| Compound | Symmetry | System | Theory | Ionization energy [eV] |
|---|---|---|---|---|
| ordered Mg0.25Zn0.75O | - | (100)-cut slab, ca. 11 Å thick | HSE12 | 5.91 |
| ordered In0.5Al0.5S | Ima2 | (010) surface, 4.5 Å thick film | LDA | 5.49 |
| barium phosphide (Ba5P4) | Cmce | (001) surface, 8.3 Å thick film | HSE06 | 2.40 |
| Y2SSeH2 | P-3m1 | (11-20) surface, 5.6 Å thick film | GGA-PBEsol | 4.63 |
| ordered Cd0.5Zn0.5S | Pmn21 | (110) surface, 13.7 Å thick film | r2SCAN+rVV10+SOC | 6.18 |
| Rb2CdF2Cl2 | I4/mmm | (100) surface, 9.1 Å thick film | r²SCAN | 6.40 |
| tin fluoride (SnF3) | Fm-3m | (001) surface, 13.0 Å thick film | GGA-PBEsol | 7.56 |
| radium calcium arsenide (RaCa2As2) | P-3m1 | (10-11) surface, 11.2 Å thick film | HISS+SOC | 3.60 |